We ran r2SCAN on Sb on Al's site in wurtzite AlN (P63mc) (neutral) and found that its on-site force constant of Sb (softest direction) is 18.3 eV/Å², its on-site force constant of Sb (intermediate direction) is 19.2 eV/Å² and its on-site force constant of Sb (stiffest direction) is 19.2 eV/Å².